DFT results

amorphous SiO2 surface with 4.1 OH groups per nm², band of the symmetric C-H stretch of CH2 bonded to C and Si (one mode per cell) at the reacting site after the step O-H* + Si(nPr)(OMe)3 → O-Si(nPr)(OMe)2* + MeOH, 1.5 nm² surface cell by rev-vdW-DF2 (remark: such values missed their lab check in r2SCAN+rVV10; one small patch, and a learned potential made the glass; the product may have lower forms) → harmonic wavenumber 2911 1/cm
beta-Si3N4, H_i–Ti_Si pair, charge -1, Cs symmetry, local vibrational mode: the 3rd highest of 8 by HSE06 at r2SCAN's lattice → harmonic wavenumber 1370 1/cm
hydroxylated monoclinic HfO2(-111) slab carrying 2.3 bridging and 2.3 terminal OH groups per square nanometer, band of the O-H stretch of hydrogen-bonded OH bonded to two Hf (the higher in wavenumber of 2 such; one mode per cell) at the reacting site after the step O-H* + WF6 → O-WF5* + HF, 1.3 nm² surface cell by rev-vdW-DF2 (remark: such values missed their lab check in r2SCAN+rVV10; the product may have lower forms) → harmonic wavenumber 3425 1/cm
C (Fd-3m), interstitial C next to interstitial H, charge +1, Cs symmetry, local vibrational mode: the 3rd highest of 6 found about its light atoms, a bend or wag of H across its bond to C by PBEsol at r2SCAN's lattice → harmonic wavenumber 1768 1/cm
bare Si(001) slab with the (2×1) reconstruction, band of the P-H stretch of PH2 bonded to Si (2 modes per cell) at the reacting site after the step PH3(g) → PH2* + H* (at the two atoms of one dimer (bare Si and bare Si)), 2.4 nm² surface cell by DFT-PBEsol (remark: the product may have lower forms) → harmonic freq. (intensity-weighted avg.) 2273 1/cm
4H-SiC, N_C–Mg_Si pair, 4H polytype, charge -1, Cs symmetry, local vibrational mode: the 2nd highest of 2, in a phonon gap by RPBE at r2SCAN's lattice (remark: its lab check passed, but had no case like this) → harmonic wavenumber 705 1/cm
Ge, H_i–In_Ge pair, at the measured lattice, charge 0, Cs symmetry, local vibrational mode: the 2nd highest of 3 by DFT-PBEsol (remark: the cell may be too small) → harmonic wavenumber for a supercell of 64 lattice sites with single-k-point sampling 785 1/cm
InGaZnO4 (P2/m), N on O's site next to Si on Ga's site, Ga and Zn ordered in rows, charge +2, C1 symmetry, local vibrational mode: the highest of 3, shared by the defect's N and Si by DFT-r2SCAN (remark: its lab check passed, but had no case like this) → harmonic wavenumber 913 1/cm, harmonic wavenumber for ²⁸Si → ³⁰Si isotopic substitution at the Si atom of the defect 902 1/cm, harmonic frequency ω with nitrogen-15 substituted for the defect's nitrogen-14 atom 903 1/cm, harmonic wavenumber after ¹⁶O → ¹⁸O isotopic substitution of one oxygen atom 1.65 Å from the defect's silicon 909 1/cm